Calculations on a Pt-for-Rh substitution in HfRh₄Zn₂Al (P4/mmm) (1 in 16) with r2SCAN meta-GGA yield a cell length a of 4.291 Å, a c of 6.169 Å, a mean dopant–neighbour distance over the 14 closest atoms of 2.832 Å and a volumetric strain based on volume per atom of 0.377 %.

With r2SCAN meta-GGA, we obtain for Ga3AlP3As (Pm) an atomic volume of 20.9 A^3/atom.